interstitial oxygen in low-density amorphous InGaZnO4 (4.75 g/cm³), peroxide-type site, coordination in charge state 0: O_a (Zn 1.92 Å, In 2.20 Å), O_b (In 2.14 Å, In 2.31 Å) by HISS (remark: a learned potential made the glass; not checked against measurements, and a related check on crystals missed; a single hole may be bound too weakly; one site in one model; includes a lasting rearrangement of the glass) => effective correlation energy U -0.99 eV